Simulation summary

hexagonal tantalum nitride TaN (P-62m, hexagonal), O hopping between interstitial positions, mechanism: O kicks out N en route, direction: fastest within (001), gas: 1 bar O2, dilute limit, no compound formed
functional: RPBE + harmonic transition-state theory on rescaled r2SCAN geometries and vibrations
remark: not checked against measurements; a lower path may have been missed; beyond the dilute limit, so only a formal value
log10 permeability in atoms/(m·s) at 100 °C: -19.6
log10 permeability in atoms/(m·s) at 400 °C: -2.6
log10 permeability in atoms/(m·s) at 800 °C: 5.3

orthorhombic titanium silicide TiSi (Pnma, orthorhombic), Ar hopping between interstitial positions, fast axis [010], p(Ar) = 1 bar, dilute-limit approximation, compound formation neglected
functional: r2SCAN+rVV10 + harmonic transition-state theory on rescaled r2SCAN geometries and vibrations
remark: not checked against measurements; the small cell strains the interstitial, raising its energy; the small cell strains the saddle, raising its energy; one hop wasn't confirmed by a DFT saddle, so a barrier may be higher
log10 permeability in atoms/(m·s) at 100 °C: -142.0
log10 permeability in atoms/(m·s) at 400 °C: -71.9
log10 permeability in atoms/(m·s) at 800 °C: -39.4

hexagonal tungsten carbide WC (P-6m2, hexagonal), F hopping between interstitial positions, F kicks out C and occupies its site en route, parallel to [001], the direction of fastest transport, in 1 bar HF + 1 bar H2, dilute-solution approximation, ignoring compound precipitation
functional: RPBE + harmonic transition-state theory on rescaled r2SCAN geometries and vibrations
remark: not checked against measurements; a lower path may have been missed
log10 permeability in atoms/(m·s) at 100 °C: -103.2
log10 permeability in atoms/(m·s) at 400 °C: -49.2
log10 permeability in atoms/(m·s) at 800 °C: -24.1

orthorhombic titanium silicide TiSi2 (Fddd, orthorhombic), P hopping between interstitial positions, resting state: P_Si + kicked-out Si, ∥ [100] (fastest direction), cell setting a ≤ b ≤ c, PH3/H2 atmosphere at 1 bar per gas, hypothetical dilute solution without compound formation
functional: r2SCAN+rVV10 + harmonic transition-state theory on rescaled r2SCAN geometries and vibrations
remark: not checked against measurements; the lowest interstitial has a host atom off its site, which may take a high barrier to reach; in the undisturbed crystal it would dissolve less, bind to vacancies more strongly and perhaps move faster; one saddle of the network is mostly a move of host atoms, with an assumed prefactor; an unconverged hop may be higher
log10 permeability in atoms/(m·s) at 100 °C: -7.8

AuAl2 (Fm-3m), Br migration by the interstitial mechanism, under 1 bar each of HBr and H2, as if the solution stayed dilute and no compound formed
functional: r2SCAN + harmonic transition-state theory
remark: not checked against measurements; the lowest interstitial has a host atom off its site, which may take a high barrier to reach; in the undisturbed crystal it would dissolve less, bind to vacancies much more strongly and perhaps move faster; the barrier differs much at the rougher settings that chose the path; reaching this path from the most stable site may cost more
log10 permeability in atoms/(m·s) at 100 °C: -40.7
log10 permeability in atoms/(m·s) at 400 °C: -14.9
log10 permeability in atoms/(m·s) at 800 °C: -2.8

ZrN (Fm-3m), Br migration by the interstitial mechanism, at rest Br takes a site of N and pushes that atom out, under 1 bar each of HBr and H2, as if the solution stayed dilute and no compound formed
functional: PBEsol + harmonic transition-state theory on rescaled r2SCAN geometries and vibrations
remark: not checked against measurements; the small cell strains the interstitial, raising its energy; the small cell strains the saddle, raising its energy
log10 permeability in atoms/(m·s) at 100 °C: -148.6
log10 permeability in atoms/(m·s) at 400 °C: -74.9
log10 permeability in atoms/(m·s) at 800 °C: -40.7

tetragonal tungsten silicide WSi2 (I4/mmm, tetragonal), S hopping between interstitial positions, (001) in-plane, fastest direction overall, S2 gas at 1 bar, extrapolated from infinite dilution assuming no compound forms
functional: r2SCAN + harmonic transition-state theory
remark: not checked against measurements
log10 permeability in atoms/(m·s) at 100 °C: -86.1
log10 permeability in atoms/(m·s) at 400 °C: -40.0
log10 permeability in atoms/(m·s) at 800 °C: -18.7

hexagonal Os (P6_3/mmc, hexagonal), C hopping between interstitial positions, CH4/H2 atmosphere with 1 bar of each gas, along the fastest direction [001], extrapolated from the dilute regime assuming no compound forms
functional: r2SCAN+rVV10 + harmonic transition-state theory on rescaled r2SCAN geometries and vibrations
remark: the same calculation in r2SCAN missed its lab check on diffusivities
log10 permeability in atoms/(m·s) at 100 °C: -46.2
log10 permeability in atoms/(m·s) at 400 °C: -13.3
log10 permeability in atoms/(m·s) at 800 °C: 2.2

orthorhombic nickel silicide Ni2Si (Pnma, orthorhombic), He hopping between interstitial positions, fast axis [010], p(He) = 1 bar, dilute-limit approximation, compound formation neglected
functional: RPBE + harmonic transition-state theory on rescaled r2SCAN geometries and vibrations
remark: not checked against measurements; an unconverged hop may be higher
log10 permeability in atoms/(m·s) at 100 °C: -51.6
log10 permeability in atoms/(m·s) at 400 °C: -21.5
log10 permeability in atoms/(m·s) at 800 °C: -7.4

PtAl2 (Fm-3m), Cl migration by the interstitial mechanism, at rest Cl takes a site of Pt and pushes that atom out, under 1 bar of Cl2, as if the solution stayed dilute and no compound formed
functional: r2SCAN+rVV10 + harmonic transition-state theory on rescaled r2SCAN geometries and vibrations
remark: not checked against measurements; the lowest interstitial has a host atom off its site, which may take a high barrier to reach; in the undisturbed crystal it would dissolve less, bind to vacancies much more strongly and perhaps move faster; an unconverged hop may be higher; reaching this path from the most stable site may cost more
log10 permeability in atoms/(m·s) at 100 °C: -16.3
log10 permeability in atoms/(m·s) at 400 °C: -0.9
log10 permeability in atoms/(m·s) at 800 °C: 6.3

Al (Fm-3m), Br migration by the interstitial mechanism, under 1 bar of Br2, as if the solution stayed dilute and no compound formed
functional: PBEsol + harmonic transition-state theory on rescaled r2SCAN geometries and vibrations
remark: not checked against measurements; the small cell strains the interstitial, raising its energy; the small cell strains the saddle, raising its energy; the barrier differs much at the rougher settings that chose the path
log10 permeability in atoms/(m·s) at 100 °C: -39.5
log10 permeability in atoms/(m·s) at 400 °C: -13.9
log10 permeability in atoms/(m·s) at 800 °C: -1.9

Ni2Al3 (P-3m1), Br migration by the interstitial mechanism, at rest Br takes a site of Ni and pushes that atom out, in the fastest direction, within the (001) plane, under 1 bar of Br2, as if the solution stayed dilute and no compound formed
functional: RPBE + harmonic transition-state theory on rescaled r2SCAN geometries and vibrations
remark: not checked against measurements; the lowest interstitial has a host atom off its site, which may take a high barrier to reach; one saddle of the network is mostly a move of host atoms, with an assumed prefactor; reaching this path from the most stable site may cost more
log10 permeability in atoms/(m·s) at 100 °C: -38.8
log10 permeability in atoms/(m·s) at 400 °C: -13.7
log10 permeability in atoms/(m·s) at 800 °C: -2.0